Computed values

Crystal & Space group & Case & Method & Strain energy per atom [meV/atom] & Shear stress component [GPa] \\
\hline
intermetallic Ni7Au & Fm-3m & applied [110]–[001] shear of +1.5% & EAM (force field) & 0.822 & 1.508 \\